Calculated properties

the reaction Co(CO)3(NO)(g) + Si2Cl6(g) + 4 H2(g) → CoSi2(s) + 3 CO(g) + 1/2 N2(g) + 6 HCl(g) + H2O(g) was studied in rev-vdW-DF2 (remark: this method missed its lab check, putting depositions too far uphill), where its ΔE_elec of reaction equals 3.45 eV, its Gibbs free energy of reaction at 200 °C and 1 bar partial pressure of each gas equals 0.29 eV, its Gibbs free energy of reaction at 300 °C and 1 bar partial pressure of each gas equals -0.36 eV and its Gibbs free energy of reaction at 400 °C and 1 bar partial pressure of each gas equals -1.00 eV.
Within PBEsol with a finer k-mesh on r2SCAN+rVV10 geometries, tetragonal PbTiO3 (001) (space group P4mm) grown on SrO-terminated SrRuO3(001) and capped by SrO-terminated SrMoO3(001), in short circuit (17 cation planes thick, ending in TiO2, cubic perovskite SrRuO3 and cubic perovskite SrMoO3 strained to fit the film, abrupt single-domain model, polarized away from the top interface) (remark: the same calculation in HSE06 missed its lab check; carriers spilled into the film in r2SCAN+rVV10, so barriers and fields reflect a pinned band edge, not the interface) is found to have an EC − EF at the interface that the polarisation points away from of 0.64 eV, an n-type SBH (polarization into the interface) of -0.29 eV, a p-type Schottky barrier with polarisation pointing away from the interface of 0.99 eV and a hole barrier height for polarization directed toward the interface of 1.93 eV.
Ca on Y's site next to N on O's site in cubic Y2O3 (Ia-3) (charge +3, C1 symmetry, local vibrational mode: the 2nd highest of 3, an asymmetric O-N-O stretch) was studied in HSE06 at r2SCAN's lattice (remark: its lab check passed, but had no case like this), where its harmonic wavenumber equals 991 cm⁻¹.
An N atom (bonded to 4 Ga at 1.86 to 1.95 Å; 1.9 Å from the defect's centre; 1.6 Å into the GaN from the interface at the Ga face (0001) of GaN) at a Ga dangling bond (backed by three N) (charge +1; 1.1 Å into the GaN from the interface at the Ga face (0001) of GaN) in a stack of SiO2 on the polar planes of GaN was studied in HSE06 ΔSCF (remark: atoms' shifts narrowly missed their lab check; one small model of the interface), where its change in the same atom's N 1s binding energy on introducing the defect equals 1.05 eV.